Formula, System, Theory, Remark, Result
otherwise H-covered Si(001)-(2×1) with SB steps (nonrebonded), "reaction SiHCl3(g) → SiHCl2* + Cl* (dissociative adsorption) at two neighbouring atoms of a step's edge (bare Si and bare Si), 4.73 nm² cell", rev-vdW-DF2//r2SCAN+rVV10, not checked against measurements, adsorption energy before reaction (negative if bound) -0.39 eV; reaction energy (from the separated reactants to the product) -2.39 eV
α-cristobalite SiO2(101) with 4.9 Q3 silanols (single Si-OH) per nm², "reaction O-SiH2(NEt2)* + N2O → O-SiH(NEt2)(OH)* + N2 (oxidant's insertion; following O-H* + SiH2(NEt2)2 → O-SiH2(NEt2)* + HNEt2; the grafted Si is bonded to one O of the surface), 1.63 nm² cell", RPBE//r2SCAN+rVV10, not checked against measurements, "adsorption energy before reaction (negative if bound) 0.18 eV; reaction energy (from the separated reactants to the separated products) -3.60 eV; reaction energy (from the separated reactants to the separated products, at the best site found) -3.67 eV; reaction energy (from the separated reactants to the adsorbed products, before desorption) -3.56 eV; desorption energy of the gaseous product -0.03 eV"